Lu₂TlF₇(100) surface [Cmmm], slab thickness = 6.9 Å / r2SCAN+SOC (remark: doubtful: it includes the strain energy of another functional's geometry) / specific surface energy: 0.50 J m-2
IrCo₂Pt(100) surface [P4/nmm], slab thickness = 7.4 Å / PBEsol / mean nearest-neighbour distance: 2.461 angstrom / geometric slab thickness excluding atomic radii: 5.691 angstrom / separation of the closest pair of atoms: 2.337 angstrom
BaCuP₂O₇ [P-1], Ba-site Lu (Lu(Ba)), site fraction 1/4 / HSE06 / theoretical E_gap (HOMO-LUMO): 0.177 eV / net μ_spin per cell: 3 μ_B / maximum atom-resolved spin moment: 0.776 μ_B
CsOsNO3 [Pnma], (010) surface, 3.6 Å film / HSE06 / theoretical lowest direct band-gap energy E_dir: 4.699 eV
BaIr₂As₂(100) surface [I4/mmm], slab thickness = 4.0 Å / HSE06 (remark: doubtful: it includes the strain energy of another functional's geometry) / specific surface energy: 0.98 J m-2
CrNi2 [I4/mmm], (001) surface, 5.3 Å film / r²SCAN / mean nearest-neighbour distance: 2.419 angstrom / geometric slab thickness excluding atomic radii: 3.394 angstrom / separation of the closest pair of atoms: 2.419 angstrom
BaSrZrS₂Te₂ [Cmcm] / BLYP (remark: doubtful: it includes the strain energy of another functional's geometry) / Ba₂ZrS₂Te₂–Sr₂ZrS₂Te₂ mixing energy (I4/mmm endmembers as reference): 4.840 meV/atom
AuAsO₄(100) surface [I-4], slab thickness = 6.0 Å / HSE06 / ionization potential (IP): 8.86 eV
Cr₂CuN [Pmmn] / r2SCAN-L (remark: doubtful: the average over energy may be far from the value at the Fermi level itself, and can even change the other way) / average DOS within approximately ±0.4 eV of the Fermi level: 0.813 states/eV per atom
Ti₃WSi₈ [C222], Si-site Ge (Ge(Si)) (next to 9 Si, 4 Ti and 1 W), site fraction 1/16 / r²SCAN / cell length a: 8.228 angstrom / cell parameter along the b axis: 8.529 angstrom / cell length c: 4.740 angstrom / mean dopant–neighbour distance over the 14 closest atoms: 2.825 angstrom / atomic volume change ΔΩ/Ω_0: 0.819 %
CdI₂ [R-3m], 2D form, 2-layer slab / rVV10 / conduction band minimum below the vacuum level: 4.26 eV
Ga2Al3 [R-3m], (10-11) surface, 7.5 Å film / HSE06 (remark: doubtful) / average DOS within approximately ±0.2 eV of the Fermi level: 0.269 states/eV per atom
Sc₂TeS(11-20) surface [P6₃/mmc], slab thickness = 7.6 Å / r²SCAN / mean nearest-neighbour distance: 2.601 angstrom / geometric slab thickness excluding atomic radii: 6.513 angstrom / separation of the closest pair of atoms: 2.475 angstrom
NbWAlC [P-3m1], Al-site Ge (Ge(Al)), site fraction 1/8 / optB86b-vdW / average DOS within approximately ±0.4 eV of the Fermi level: 0.451 states/eV per atom
Zr₃MoRu₂Si₃ [Cm] / r2SCAN+SOC / average DOS within approximately ±0.4 eV of the Fermi level: 0.342 states/eV per atom
Ir₂CoZn(110) surface [P4mm], slab thickness = 3.8 Å / PBEsol / mean nearest-neighbour distance: 2.470 angstrom / geometric slab thickness excluding atomic radii: 2.612 angstrom / separation of the closest pair of atoms: 2.368 angstrom
RuAgF₆ [P-31c] / HISS / theoretical largest energy gap near the Fermi level: 2.486 eV / theoretical E_gap (HOMO-LUMO): 2.486 eV / maximum atom-resolved spin moment: 1.997 μ_B
TiRh₂Al₈ [Immm], neutral Al-site vacancy (V(Al)) (next to 7 Al, 3 Rh and 1 Ti), 33-atom supercell, referenced to the pure elements / r²SCAN / formation energy: 2.26 eV
K₅SrNa₂Ag₄As₄ [P1], widely separated impurity pair / HSE06 (remark: doubtful: it includes the strain energy of another functional's geometry) / E(pair) − E(isolated defects): 0.068 eV
Nb5Si3 [P63/mcm] / PBEsol / average DOS within approximately ±0.4 eV of the Fermi level: 0.706 states/eV per atom
Ca₂NbN₃ [C2/c] / TPSS (remark: doubtful: it includes the strain energy of another functional's geometry) / E_form: -1.21 eV/atom
PtVMoSe₆ [Cm] / r2SCAN+rVV10 / theoretical bandgap energy: 0.00 eV
Sr2AgZn [P4/mmm], (110) surface, 5.4 Å film / r²SCAN / theoretical bandgap energy: 0.00 eV
YNiB₄ [I4/mmm], B-site Al (Al(B)) (3-fold site), site fraction 1/16 / LDA (remark: doubtful: it includes the strain energy of another functional's geometry) / ΔE_sub: 2.65 eV